DFT results

[r2SCAN molecular dynamics] pristine aluminum (111) surface, recoil ejection of Al from the surface, kick along the outward normal to the Al atom, which has 9 Al-Al bonds to the surface and is outermost, 0.83 nm² cell at 0 K (remark: not checked against measurements): estimated outward kinetic energy of the ejected Al atom after a recoil of 4.55 eV = 0.15 eV, estimated outward kinetic energy of the ejected Al atom after a recoil of 6.174 eV = 1.84 eV